Simulation summary

At the DFT-r2SCAN level, 14H-SiC in P3m1 shows a refractive indices for light polarised (across c) of 2.562 and a refractive indices for light polarised (along c) of 2.596. Experimentally, SiC (phase not stated) has a refractive index of 2.68 (at 496 nm, in the basal plane) and a refractive index of 2.6794 (single crystal, at 632.8 nm, along c).